Simulation summary

We ran RPBE on AlN in P63mc (wurtzite structure, in compression along [0001], other stresses relaxed) (remark: not checked against measurements) and found that its ideal compressive strength (first peak of the true stress) is 17.4 GPa and its engineering compressive strain at the peak stress is 8.8 %.
We ran DFT-PBEsol on Co in P63/mmc (in compression along [10-10], other stresses relaxed) (remark: not checked against measurements; the functionals may not fail in the same way) and found that its ideal compressive strength (first peak of the true stress) is 24.0 GPa, its engineering compressive strain at the peak stress is 8.4 % and its ratio of the ideal strength to the Young's modulus is 0.075.
When MoSi2 in I4/mmm (C11b structure, in compression along [110], other stresses relaxed) is calculated with DFT-PBEsol (remark: not checked against measurements; in r2SCAN an instability sets in before the peak), the ideal compressive strength (first peak of the true stress) is 90.1 GPa and the engineering compressive strain at the peak stress is 17.2 %.
When SiO2 in P3121 (α-quartz structure, in compression along [2-1-10], other stresses relaxed) is calculated with DFT-PBEsol (remark: not checked against measurements), the ideal compressive strength (first peak of the true stress) is 11.2 GPa and the engineering compressive strain at the peak stress is 17.1 %.
When GaAs in F-43m (in compression along [111], other stresses relaxed) is calculated with HSE06 on r2SCAN geometries (remark: not checked against measurements; in r2SCAN an instability sets in before the peak), the ideal compressive strength (estimated at r2SCAN's peak strain) is 25.4 GPa.
We ran HSE06 on r2SCAN geometries on Ge in Fd-3m (in compression along [100], other stresses relaxed) (remark: not checked against measurements; a rough estimate, from a coarse k-mesh) and found that its ideal compressive strength (estimated at r2SCAN's peak strain) is 11.6 GPa.
When Al in Fm-3m (in compression along [100], other stresses relaxed) is calculated with RPBE (remark: not checked against measurements), the ideal compressive strength (first peak of the true stress) is 7.86 GPa and the engineering compressive strain at the peak stress is 11.3 %.
When RuAl in Pm-3m (in compression along [110], other stresses relaxed) is calculated with DFT-r2SCAN (remark: not checked against measurements; run without spin, though a magnetic state lies lower at the highest stress; in r2SCAN an instability sets in before the peak), the ideal compressive strength (first peak of the true stress) is 37.5 GPa, the engineering compressive strain at the peak stress is 14 % and the ratio of the ideal strength to the Young's modulus is 0.123.
When GaN in P63mc (wurtzite structure, in compression along [10-10], other stresses relaxed) is calculated with RPBE (remark: not checked against measurements), the ideal compressive strength (first peak of the true stress) is 34.3 GPa and the engineering compressive strain at the peak stress is 17.1 %.
When Ir in Fm-3m (in compression along [111], other stresses relaxed) is calculated with DFT-r2SCAN (remark: not checked against measurements; in r2SCAN an instability sets in before the peak), the ideal compressive strength (first peak of the true stress) is 105.5 GPa, the engineering compressive strain at the peak stress is 14.5 % and the ratio of the ideal strength to the Young's modulus is 0.157.
When Si in Fd-3m (in compression along [111], other stresses relaxed) is calculated with DFT-r2SCAN (remark: not checked against measurements), the ideal compressive strength (first peak of the true stress) is 31.3 GPa, the engineering compressive strain at the peak stress is 20 % and the ratio of the ideal strength to the Young's modulus is 0.162.
When Rh in Fm-3m (in compression along [111], other stresses relaxed) is calculated with DFT-r2SCAN (remark: not checked against measurements; run without spin, though a magnetic state lies lower at the highest stress; in r2SCAN an instability sets in before the peak), the ideal compressive strength (first peak of the true stress) is 76.1 GPa, the engineering compressive strain at the peak stress is 15 % and the ratio of the ideal strength to the Young's modulus is 0.158.